Calculated properties

Q: What does r²SCAN give for a Ga atom (neighbours O at 1.82, 1.84, 1.84 and 1.84 Å; nearest metal In at 2.97 Å; 4.52 Å from the defect) at an O vacancy (charge +1; the missing O was bonded to 2 Ga and 1 Zn; nearest metals Ga at 1.7 Å, Zn at 1.7 Å, Ga at 2.9 Å, Ga at 3.1 Å and Ga at 3.3 Å) in In-Ga-Zn oxide (amorphous, 1:4:1 metal atomic ratio) (remark: a learned potential made the glass; this form is never the stable one in HSE06)?
A: The s-projected atomic spin population (PAW sphere) is 0.003 electrons, the n$_p$↑ − n$_p$↓ within the atomic PAW sphere is 0.003 electrons and the d component of the site-projected spin magnetisation (PAW sphere) is 0.001 electrons.